At the revTPSS level, a neutral Si-on-C antisite in 2H-SiC (space group P63mc) (48-atom cell, Si-rich) (remark: doubtful: it includes the strain energy of another functional's geometry) shows a defect formation energy of 3.46 eV.

At the PBEsol0 level, a neutral Ge-on-Si antisite (site 5 of 5) in GeSi5N8 (space group Pm) (28-atom cell) shows a computed widest gap near the Fermi level of 6.135 eV and a computed gap between filled and empty levels of 6.135 eV.

According to PBEsol, the (11-20) surface of Si2CGe (space group P3m1) (5.2 Å film) has a work function of 4.74 eV.

According to PBE, a neutral Br monovacancy in Ag2ClBr (space group R-3m) (biaxially strained by -1.5% in the (0001) plane ({111} in cubic notation), cell of 28 atoms, elemental reference states) has a defect formation energy of 2.37 eV.

At the PET-OMat-S (machine-learned potential) level, the (100) surface plane of PdNiSi2 (space group Pmn21) (d_slab = 10.2 Å) shows a surface energy of 1.35 J/m².

According to PBEsol, the (11-20) surface plane of TiSiC2 (space group P3m1) (d_slab = 6.5 Å) has a computed smallest direct gap of 0.844 eV.

As measured, CuSbSe2 (Pnma) has an ionisation energy of 4.88 eV (hydrazine solution-processed film). At the PBEsol level, the (010) surface plane of příbramite (CuSbSe2) (space group Pnma) (d_slab = 8.1 Å) shows an ionization potential of 4.72 eV.

At the PBEsol level, GaNbC2 (space group P63mc) shows a lattice constant a of 3.454 Å and a lattice constant c of 10.28 Å.